formula, functional, remark, result
stepped Ag(100) surface with a single Au adatom at a close-packed step, RPBE, the same calculation in r2SCAN+rVV10 missed its lab check on barriers, "hopping barrier on the upper terrace 0.447 eV; hopping barrier along the step's foot 0.266 eV; barrier for descending the step by a hop, from its upper edge 0.467 eV; Ehrlich-Schwoebel barrier by a hop (descent saddle less terrace saddle) 0.066 eV; barrier for descending the step by exchange, from its upper edge 0.468 eV; Ehrlich-Schwoebel barrier by exchange (descent saddle less terrace saddle) 0.066 eV"
stepped V(110) surface with a single Ti adatom at a close-packed step, r²SCAN+rVV10, this method missed its lab check on barriers; the program warned about an electronic state, hopping barrier on the upper terrace 0.060 eV; hopping barrier along the step's foot 0.285 eV; Ehrlich-Schwoebel barrier by a hop (descent saddle less terrace saddle) 1.547 eV; Ehrlich-Schwoebel barrier by exchange (descent saddle less terrace saddle) 0.723 eV